First-principles data

amorphous multicomponent oxide with In, Ga and Zn cations in a mole ratio of 1:3:2, O atom (bonded to 2 In and 1 Ga at 1.78 to 2.13 Å), no defects, quench #8 / LAK on r2SCAN geometries (remark: such values missed their lab check; a learned potential made the glass) / quadrupole coupling C_Q of ¹⁷O: 5.39 MHz